{"formula": "K5LiSbAs", "sg": "R3m", "xc": "optB86b-vdW", "energy of mixing from K5LiSb2 and K5LiAs2 in the R-3m structure [meV/atom]": 3.002}